First-principles data

the homogeneous gas reaction in which MoOCl$_4$ and Al(C$_2$H$_5$)$_3$ swap ligands to yield MoO(C$_2$H$_5$)Cl$_3$ and Al(C$_2$H$_5$)$_2$Cl was studied in ωB97M-V//ωB97X-D3(BJ), where its quantum tunnelling correction factor at 100 °C from the Eckart model for the highest transition state equals 1, its quantum tunnelling correction factor at 200 °C from the Eckart model for the highest transition state equals 1, its quantum tunnelling correction factor at 300 °C from the Eckart model for the highest transition state equals 1 and its quantum tunnelling correction factor at 400 °C from the Eckart model for the highest transition state equals 1.

the gas-phase reaction Si(CH3)3(NHSi(CH3)3) + Si(OH)(NH2)3 → Si(CH3)3(OSi(NH2)3) + Si(CH3)3(NH2) (second reactant: a molecular model of a silanol on nitride; surface modeled: silicon nitride) was studied in ωB97M-V//ωB97X-D3(BJ), where its quantum tunnelling correction factor at 100 °C from the Eckart model for the highest transition state equals 1, its quantum tunnelling correction factor at 200 °C from the Eckart model for the highest transition state equals 1, its quantum tunnelling correction factor at 300 °C from the Eckart model for the highest transition state equals 1 and its quantum tunnelling correction factor at 400 °C from the Eckart model for the highest transition state equals 1.

Within ωB97M-V//ωB97X-D3(BJ), the gas-phase ligand exchange Cu(iPr-amd) + AlH(CH3)2 → CuH + Al(iPr-amd)(CH3)2 (iPr-amd: N,N'-diisopropylacetamidinate) is found to have a quantum tunnelling correction factor at 100 °C from the Eckart model for the highest transition state of 1, a quantum tunnelling correction factor at 200 °C from the Eckart model for the highest transition state of 1, a quantum tunnelling correction factor at 300 °C from the Eckart model for the highest transition state of 1 and a quantum tunnelling correction factor at 400 °C from the Eckart model for the highest transition state of 1.

Within ωB97M-V//ωB97X-D3(BJ), the gas-phase silylation PtCl2(CO)2 + SiH4 → Pt(SiH3)Cl(CO)2 + HCl is found to have a quantum tunnelling correction factor at 100 °C from the Eckart model for the highest transition state of 1, a quantum tunnelling correction factor at 200 °C from the Eckart model for the highest transition state of 1, a quantum tunnelling correction factor at 300 °C from the Eckart model for the highest transition state of 1 and a quantum tunnelling correction factor at 400 °C from the Eckart model for the highest transition state of 1.

the gas-phase reaction C6H5NH2 + Si(NH2)(OSiH3)3 → NH3 + Si(OSiH3)3(NHC6H5) (second reactant: a molecular model of an amino group on oxide; surface modeled: silicon oxynitride) was studied in ωB97M-V//ωB97X-D3(BJ), where its quantum tunnelling correction factor at 100 °C from the Eckart model for the highest transition state equals 3.7, its quantum tunnelling correction factor at 200 °C from the Eckart model for the highest transition state equals 2.1, its quantum tunnelling correction factor at 300 °C from the Eckart model for the highest transition state equals 1.6 and its quantum tunnelling correction factor at 400 °C from the Eckart model for the highest transition state equals 1.4.

the gas-phase abstraction Ru(C6H6)(chd) + Cl → Ru(cyclo[CH2CHCHCHCHCH])(C6H6) + HCl (chd: 1,3-cyclohexadiene) was studied in ωB97M-V//ωB97X-D3(BJ), where its quantum tunnelling correction factor at 100 °C from the Eckart model for the highest transition state equals 1, its quantum tunnelling correction factor at 200 °C from the Eckart model for the highest transition state equals 1, its quantum tunnelling correction factor at 300 °C from the Eckart model for the highest transition state equals 1 and its quantum tunnelling correction factor at 400 °C from the Eckart model for the highest transition state equals 1.

the gas-phase reaction WF6 + B(OH)(OSiH3)2 → W(OB(OSiH3)2)F5 + HF (second reactant: a molecular model of boron's hydroxyl; surface modeled: silica) was studied in ωB97M-V//ωB97X-D3(BJ), where its quantum tunnelling correction factor at 100 °C from the Eckart model for the highest transition state equals 1.1, its quantum tunnelling correction factor at 200 °C from the Eckart model for the highest transition state equals 1.1, its quantum tunnelling correction factor at 300 °C from the Eckart model for the highest transition state equals 1 and its quantum tunnelling correction factor at 400 °C from the Eckart model for the highest transition state equals 1.

the gas-phase reaction HN(CH3)2 + SiH(NH2)3 → H2 + Si(NH2)3(N(CH3)2) (second reactant: a molecular model of a hydride on nitride; surface modeled: silicon nitride) was studied in ωB97M-V//ωB97X-D3(BJ), where its quantum tunnelling correction factor at 100 °C from the Eckart model for the highest transition state equals 3.6, its quantum tunnelling correction factor at 200 °C from the Eckart model for the highest transition state equals 2.1, its quantum tunnelling correction factor at 300 °C from the Eckart model for the highest transition state equals 1.6 and its quantum tunnelling correction factor at 400 °C from the Eckart model for the highest transition state equals 1.4.

the gas-phase reaction Ru(C2H5)Cp(CO) + C6H5OH → RuH(OC6H5)(C2H5)Cp(CO) (second reactant: a molecular model of a phenolic hydroxyl; surface modeled: an oxidised carbon mask, or a resist) was studied in ωB97M-V//ωB97X-D3(BJ), where its quantum tunnelling correction factor at 100 °C from the Eckart model for the highest transition state equals 2.2, its quantum tunnelling correction factor at 200 °C from the Eckart model for the highest transition state equals 1.6, its quantum tunnelling correction factor at 300 °C from the Eckart model for the highest transition state equals 1.4 and its quantum tunnelling correction factor at 400 °C from the Eckart model for the highest transition state equals 1.3.

the gas-phase ligand exchange BCl3 + SiH3N(CH3)2 → BCl2N(CH3)2 + SiH3Cl was studied in ωB97M-V//ωB97X-D3(BJ), where its quantum tunnelling correction factor at 100 °C from the Eckart model for the highest transition state equals 1, its quantum tunnelling correction factor at 200 °C from the Eckart model for the highest transition state equals 1, its quantum tunnelling correction factor at 300 °C from the Eckart model for the highest transition state equals 1 and its quantum tunnelling correction factor at 400 °C from the Eckart model for the highest transition state equals 1.

Within ωB97M-V//ωB97X-D3(BJ), the gas-phase protolysis Ti(N(CH3)2)4 + CH3OH → Ti(N(CH3)2)3(CH3O) + HN(CH3)2 is found to have a quantum tunnelling correction factor at 100 °C from the Eckart model for the highest transition state of 1, a quantum tunnelling correction factor at 200 °C from the Eckart model for the highest transition state of 1, a quantum tunnelling correction factor at 300 °C from the Eckart model for the highest transition state of 1 and a quantum tunnelling correction factor at 400 °C from the Eckart model for the highest transition state of 1.

Within ωB97M-V//ωB97X-D3(BJ), the gas-phase protolysis Pt(acac)2 + HCl → Pt(acac)Cl + Hacac (Hacac: acetylacetone (enol), acac: acetylacetonate) is found to have a quantum tunnelling correction factor at 100 °C from the Eckart model for the highest transition state of 1, a quantum tunnelling correction factor at 200 °C from the Eckart model for the highest transition state of 1, a quantum tunnelling correction factor at 300 °C from the Eckart model for the highest transition state of 1 and a quantum tunnelling correction factor at 400 °C from the Eckart model for the highest transition state of 0.99.

the gas-phase reaction MoO2Br2 + SiH(NH2)3 → MoH(O)(OSi(NH2)3)Br2 (second reactant: a molecular model of a hydride on nitride; surface modeled: silicon nitride) was studied in ωB97M-V//ωB97X-D3(BJ) (ωB97X-V for some structures) (remark: another of the model's groups binds in the highest saddle, which may lie too low), where its quantum tunnelling correction factor at 100 °C from the Eckart model for the highest transition state equals 1, its quantum tunnelling correction factor at 200 °C from the Eckart model for the highest transition state equals 1, its quantum tunnelling correction factor at 300 °C from the Eckart model for the highest transition state equals 1 and its quantum tunnelling correction factor at 400 °C from the Eckart model for the highest transition state equals 1.

the gas-phase ligand exchange WH2Cp2 + SiH2Cl2 → WHCp2Cl + SiH3Cl was studied in ωB97M-V//ωB97X-D3(BJ), where its quantum tunnelling correction factor at 100 °C from the Eckart model for the highest transition state equals 1, its quantum tunnelling correction factor at 200 °C from the Eckart model for the highest transition state equals 1, its quantum tunnelling correction factor at 300 °C from the Eckart model for the highest transition state equals 1 and its quantum tunnelling correction factor at 400 °C from the Eckart model for the highest transition state equals 1.

the gas-phase silylation reaction SnCl$_4$ + SiHCl$_3$ → Sn(SiCl$_3$)Cl$_3$ + HCl was studied in ωB97M-V//ωB97X-D3(BJ), where its quantum tunnelling correction factor at 100 °C from the Eckart model for the highest transition state equals 3, its quantum tunnelling correction factor at 200 °C from the Eckart model for the highest transition state equals 1.9, its quantum tunnelling correction factor at 300 °C from the Eckart model for the highest transition state equals 1.5 and its quantum tunnelling correction factor at 400 °C from the Eckart model for the highest transition state equals 1.3.

the gas-phase silylation reaction CuCl + SiH$_4$ → Cu(SiH$_3$) + HCl was studied in ωB97M-V//ωB97X-D3(BJ), where its quantum tunnelling correction factor at 100 °C from the Eckart model for the highest transition state equals 2.3, its quantum tunnelling correction factor at 200 °C from the Eckart model for the highest transition state equals 1.6, its quantum tunnelling correction factor at 300 °C from the Eckart model for the highest transition state equals 1.4 and its quantum tunnelling correction factor at 400 °C from the Eckart model for the highest transition state equals 1.3.

Within ωB97M-V//ωB97X-D3(BJ), the gas-phase ligand exchange Ru(C2H5)Cp(CO)2 + SiH2Cl2 → RuHCp(CO)2 + SiHCl2CH2CH3 is found to have a quantum tunnelling correction factor at 100 °C from the Eckart model for the highest transition state of 1, a quantum tunnelling correction factor at 200 °C from the Eckart model for the highest transition state of 1, a quantum tunnelling correction factor at 300 °C from the Eckart model for the highest transition state of 1 and a quantum tunnelling correction factor at 400 °C from the Eckart model for the highest transition state of 1.

Within ωB97M-V//ωB97X-D3(BJ), the protolytic elimination of HCl from RuCl4 + CH3OH to form Ru(CH3O)Cl3 in the gas phase is found to have a quantum tunnelling correction factor at 100 °C from the Eckart model for the highest transition state of 0.99, a quantum tunnelling correction factor at 200 °C from the Eckart model for the highest transition state of 0.97, a quantum tunnelling correction factor at 300 °C from the Eckart model for the highest transition state of 0.97 and a quantum tunnelling correction factor at 400 °C from the Eckart model for the highest transition state of 0.96.

the gas-phase reaction Ru(chd)(CO)2 + HOSiH2OSiH2OH → RuH(OSiH2OSiH2OH)(chd)(CO)2 (second reactant: a molecular model of a pair of neighbouring silanols; surface modeled: silica; chd: 1,3-cyclohexadiene) was studied in ωB97M-V//ωB97X-D3(BJ), where its quantum tunnelling correction factor at 100 °C from the Eckart model for the highest transition state equals 3, its quantum tunnelling correction factor at 200 °C from the Eckart model for the highest transition state equals 1.9, its quantum tunnelling correction factor at 300 °C from the Eckart model for the highest transition state equals 1.5 and its quantum tunnelling correction factor at 400 °C from the Eckart model for the highest transition state equals 1.4.

Within ωB97M-V//ωB97X-D3(BJ), the gas-phase oxidative addition CuCp + Si2H6 → Cu(SiH3)2Cp is found to have a quantum tunnelling correction factor at 100 °C from the Eckart model for the highest transition state of 1, a quantum tunnelling correction factor at 200 °C from the Eckart model for the highest transition state of 1, a quantum tunnelling correction factor at 300 °C from the Eckart model for the highest transition state of 1 and a quantum tunnelling correction factor at 400 °C from the Eckart model for the highest transition state of 1.

the gas-phase protolysis MoF5 + HI → MoF4I + HF was studied in ωB97M-V//ωB97X-D3(BJ), where its quantum tunnelling correction factor at 100 °C from the Eckart model for the highest transition state equals 1.6, its quantum tunnelling correction factor at 200 °C from the Eckart model for the highest transition state equals 1.3, its quantum tunnelling correction factor at 300 °C from the Eckart model for the highest transition state equals 1.2 and its quantum tunnelling correction factor at 400 °C from the Eckart model for the highest transition state equals 1.2.

Within ωB97M-V//ωB97X-D3(BJ), the gas-phase reaction Mo(CO)5 + Si(OH)(CH3)(OSiH3)2 → MoH(OSi(CH3)(OSiH3)2)(CO)5 (second reactant: a molecular model of a silanol beside a methyl; surface modeled: a low-k organosilicate) is found to have a quantum tunnelling correction factor at 100 °C from the Eckart model for the highest transition state of 2.8, a quantum tunnelling correction factor at 200 °C from the Eckart model for the highest transition state of 1.8, a quantum tunnelling correction factor at 300 °C from the Eckart model for the highest transition state of 1.5 and a quantum tunnelling correction factor at 400 °C from the Eckart model for the highest transition state of 1.3.

the gas-phase reaction Al(CH3CH(CH3)O)(CH3)2 + B(OH)(OSiH3)2 → Al(OB(OSiH3)2)(CH3CH(CH3)O)(CH3) + CH4 (second reactant: a molecular model of boron's hydroxyl; surface modeled: silica) was studied in ωB97M-V//ωB97X-D3(BJ), where its quantum tunnelling correction factor at 100 °C from the Eckart model for the highest transition state equals 1, its quantum tunnelling correction factor at 200 °C from the Eckart model for the highest transition state equals 1, its quantum tunnelling correction factor at 300 °C from the Eckart model for the highest transition state equals 1 and its quantum tunnelling correction factor at 400 °C from the Eckart model for the highest transition state equals 1.

the gas-phase ligand exchange MoH2Cp2 + Al(CH3)2Cl → MoHCp2Cl + AlH(CH3)2 was studied in ωB97M-V//ωB97X-D3(BJ), where its quantum tunnelling correction factor at 100 °C from the Eckart model for the highest transition state equals 1, its quantum tunnelling correction factor at 200 °C from the Eckart model for the highest transition state equals 1, its quantum tunnelling correction factor at 300 °C from the Eckart model for the highest transition state equals 1 and its quantum tunnelling correction factor at 400 °C from the Eckart model for the highest transition state equals 1.

the gas-phase reaction Ru(dmbd)(CO)2 + cyclo[NHSiH2NHSiH2] → RuH(cyclo[NSiH2NHSiH2])(dmbd)(CO)2 (second reactant: a molecular model of a silazane ring of two Si; surface modeled: silicon nitride; dmbd: 2,3-dimethylbutadiene) was studied in ωB97M-V//ωB97X-D3(BJ), where its quantum tunnelling correction factor at 100 °C from the Eckart model for the highest transition state equals 2.3, its quantum tunnelling correction factor at 200 °C from the Eckart model for the highest transition state equals 1.7, its quantum tunnelling correction factor at 300 °C from the Eckart model for the highest transition state equals 1.4 and its quantum tunnelling correction factor at 400 °C from the Eckart model for the highest transition state equals 1.3.

the gas-phase reaction MoOF4 + Si(NH2)(OSiH3)3 → MoO(NH2)F3 + SiF(OSiH3)3 (second reactant: a molecular model of an amino group on oxide; surface modeled: silicon oxynitride) was studied in ωB97M-V//ωB97X-D3(BJ), where its quantum tunnelling correction factor at 100 °C from the Eckart model for the highest transition state equals 1, its quantum tunnelling correction factor at 200 °C from the Eckart model for the highest transition state equals 1, its quantum tunnelling correction factor at 300 °C from the Eckart model for the highest transition state equals 1 and its quantum tunnelling correction factor at 400 °C from the Eckart model for the highest transition state equals 1.

the protonolysis channel of the gas-phase TaF$_5$ + (CH$_3$)$_3$CNH$_2$ reaction leading to Ta((CH$_3$)$_3$CNH)F$_4$ + HF was studied in ωB97M-V//ωB97X-D3(BJ), where its quantum tunnelling correction factor at 100 °C from the Eckart model for the highest transition state equals 1, its quantum tunnelling correction factor at 200 °C from the Eckart model for the highest transition state equals 1, its quantum tunnelling correction factor at 300 °C from the Eckart model for the highest transition state equals 1 and its quantum tunnelling correction factor at 400 °C from the Eckart model for the highest transition state equals 1.

Within ωB97M-V//ωB97X-D3(BJ), the gas-phase silylation In(CH3)3 + SiHCl3 → In(SiCl3)(CH3)2 + CH4 is found to have a quantum tunnelling correction factor at 100 °C from the Eckart model for the highest transition state of 5.8, a quantum tunnelling correction factor at 200 °C from the Eckart model for the highest transition state of 2.6, a quantum tunnelling correction factor at 300 °C from the Eckart model for the highest transition state of 1.9 and a quantum tunnelling correction factor at 400 °C from the Eckart model for the highest transition state of 1.5.

the gas-phase protolysis HfCl4 + CH3OH → Hf(CH3O)Cl3 + HCl was studied in ωB97M-V//ωB97X-D3(BJ), where its quantum tunnelling correction factor at 100 °C from the Eckart model for the highest transition state equals 1, its quantum tunnelling correction factor at 200 °C from the Eckart model for the highest transition state equals 1, its quantum tunnelling correction factor at 300 °C from the Eckart model for the highest transition state equals 1 and its quantum tunnelling correction factor at 400 °C from the Eckart model for the highest transition state equals 1.

Within ωB97M-V//ωB97X-D3(BJ), the gas-phase oxidative addition Rh(C2H4)2(acac) + SiH4 → RhH(C2H4)2(SiH3)(acac) (acac: acetylacetonate) is found to have a quantum tunnelling correction factor at 100 °C from the Eckart model for the highest transition state of 1, a quantum tunnelling correction factor at 200 °C from the Eckart model for the highest transition state of 1, a quantum tunnelling correction factor at 300 °C from the Eckart model for the highest transition state of 1 and a quantum tunnelling correction factor at 400 °C from the Eckart model for the highest transition state of 1.

the gas-phase silylation NiCp2 + SiH4 → Ni(SiH3)Cp + CpH was studied in ωB97M-V//ωB97X-D3(BJ), where its quantum tunnelling correction factor at 100 °C from the Eckart model for the highest transition state equals 3.2, its quantum tunnelling correction factor at 200 °C from the Eckart model for the highest transition state equals 2, its quantum tunnelling correction factor at 300 °C from the Eckart model for the highest transition state equals 1.6 and its quantum tunnelling correction factor at 400 °C from the Eckart model for the highest transition state equals 1.4.

Within ωB97M-V//ωB97X-D3(BJ), the homogeneous gas reaction in which SiH$_2$I$_2$ and Al(CH$_3$)$_3$ swap ligands to yield SiHI$_2$CH$_3$ and AlH(CH$_3$)$_2$ is found to have a quantum tunnelling correction factor at 100 °C from the Eckart model for the highest transition state of 1, a quantum tunnelling correction factor at 200 °C from the Eckart model for the highest transition state of 1, a quantum tunnelling correction factor at 300 °C from the Eckart model for the highest transition state of 1 and a quantum tunnelling correction factor at 400 °C from the Eckart model for the highest transition state of 1.